Simulation summary

When BAs (F-43m) is measured, the thermal conductivity is 11.4 W/(cm K), or 1140 W/(m K) (zincblende). When zinc-blende boron arsenide is calculated with Boltzmann equation in r²SCAN, the ratio of largest to smallest principal lattice thermal conductivity at 300 K from the phonon Boltzmann equation at the r²SCAN level is 1.00, the lowest directional κL at 300 K (r2SCAN, phonon BTE) is 1408.43 W/mK, the mean fractional phonon linewidth ⟨Γ/ω⟩ at T = 300 K from r²SCAN is 0.0 % and the average lattice thermal conductivity at 300 K from the Boltzmann transport equation with r2SCAN is 1408.43 W/mK.
We ran Boltzmann equation in r²SCAN on cubic Al3Hf3N (Fd-3m, cubic) (remark: without scattering by electrons; metallic, and in good metals electrons carry most of the heat; the lattice part leaves out scattering by electrons, so may be too high) and found that its ratio of largest to smallest principal lattice thermal conductivity at 300 K from the phonon Boltzmann equation at the r²SCAN level is 1.00, its lowest directional κL at 300 K (r2SCAN, phonon BTE) is 6.21 W/mK and its r2SCAN direction-averaged lattice thermal conductivity κL at 300 K is 6.21 W/mK.